Simulation summary

According to r2SCAN+U, barium neodymium manganese oxide (Ba4NdMn3O12) (R-3m, no. 166) (at 300 kelvin) (remark: metallic, and in good metals electrons carry most of the heat; the lattice part leaves out scattering by electrons, so may be too high) has a lattice thermal conductivity (a) of 1.1 W/(m K), a lattice thermal conductivity (b) of 1.1 W/(m K) and a lattice thermal conductivity (c) of 1.4 W/(m K).

At the r2SCAN+U level, LaCoSeO6 (P312, no. 149) (at 300 kelvin) shows a lattice thermal conductivity (a) of 11 W/(m K), a lattice thermal conductivity (b) of 11 W/(m K) and a lattice thermal conductivity (c) of 8.1 W/(m K).